First-principles data

Task: estimate the PBE result for I substituting for Se in ScSe (I4/mmm) (under -1.6% of biaxial strain in the (001) plane, 1 in 16).
Answer: lattice parameter along the a axis 3.810 Å, unit cell dimension c 5.552 Å, average nearest-neighbor distance at the 6-coordinate dopant site 2.942 Å and change in cell volume per atom 0.967 %

Q: What does r²SCAN give for hexagonal close-packed Tl (-1% biaxial strain in the (0001) plane)?
A: The density of states within about 0.4 eV of the Fermi energy is 0.433 states/eV per atom.